According to DFT (r2SCAN), Fe substituting for Cu in TiNi4Cu [F-43m] (1 in 4) has a lattice parameter along the a axis of 6.540 Å, a mean distance between the dopant and its 16 nearest neighbours of 2.741 Å and a volumetric strain based on volume per atom of 0.587 %.